Calculated properties

Within r2SCAN+rVV10, Cs2GaScTe4 [Fddd] is found to have a calculated least direct gap of 2.03 eV and a calculated band gap with spin-orbit coupling of 2.02 eV.
Bi4O11Ta2 [P-1] was studied in r2SCAN, where its elastic constant (C11) equals 165 GPa, its elastic constant (C12) equals 57.7 GPa, its elastic constant (C13) equals 47.2 GPa, its elastic constant (C22) equals 266 GPa, its elastic constant (C23) equals 52.6 GPa and its elastic constant (C33) equals 125 GPa.
AlCuMg2Se4 [I-42m] was studied in r2SCAN, where its mean Bader charge (Cu) equals 0.43 e, its mean Bader charge (Mg) equals 1.65 e, its mean Bader charge (Al) equals 2.22 e and its mean Bader charge (Se) equals -1.49 e.
Pd2AuBi2 [C2/m] was studied in r2SCAN, where its nearest neighbours (Pd–Bi) equals 2.75 Å and its nearest neighbours (Au–Au) equals 2.79 Å.
IrPd2Y5 [Pbam] was studied in r2SCAN, where its interband ε2 (0.5 eV) equals 73, its interband ε2 (0.75 eV) equals 48, its interband ε2 (1 eV) equals 32, its interband ε2 (1.25 eV) equals 27, its interband ε2 (1.5 eV) equals 23 and its interband ε2 (2 eV) equals 14.
CoCu2Sc8 [C2/m] was studied in r2SCAN, where its states at the Fermi level equals 0.53 per eV per atom.
Within r2SCAN+rVV10, Bi4InSr2 [I4/mmm] is found to have a plasma frequency of 5.38 eV, a rms Fermi velocity of 10.5 ×10⁵ m/s, a resistivity times mean free path of 19.2 ×10⁻¹⁶ Ω m², a lowest plasma frequency of 2.66 eV, a highest plasma frequency of 6.31 eV and a resistivity times mean free path along best axis of 14.5 ×10⁻¹⁶ Ω m².
F7O5V4 [P1] was studied in r2SCAN+U, where its magnetisation equals 0.058 T.
Within r2SCAN, Na2HoErS4 [P2/m] is found to have a hole mass (along a) of 0.71 m_e, a hole mass (along b) of 0.71 m_e and a hole mass (normal to the ab plane) of 3.3 m_e.
Within r2SCAN, Sc6Se8Y [Fm-3m] is found to have an interband ε2 (0.5 eV) of 13, an interband ε2 (0.75 eV) of 4.8, an interband ε2 (1 eV) of 3.1, an interband ε2 (1.25 eV) of 2.8, an interband ε2 (1.5 eV) of 2.2 and an interband ε2 (2 eV) of 0.87.
Hf2TiAuN [P4/mmm] was studied in r2SCAN, where its states at the Fermi level per eV per atom of its element (Hf 5d) equals 0.50, its states at the Fermi level per eV per atom of its element (Ti 3d) equals 0.70, its states at the Fermi level per eV per atom of its element (Au 5d) equals 0.16 and its states at the Fermi level per eV per atom of its element (N 2p) equals 0.036.
CrSbTi [Pnma] was studied in r2SCAN, where its electrons per atom (filled shells, Sb 5p) equals 3.8 and its band centre from the Fermi level (filled shells, Sb 5p) equals -4.16 eV.